First-principles data

| formula | space group | method | refractive index at 589 nm (E ⊥ c) | refractive index for 589 nm light polarised parallel to the c-axis |
|---|---|---|---|---|
| rhombohedral RbRhSe2 | R-3m | r2SCAN shifted to the HSE06 gap | 4.65 | 3.08 |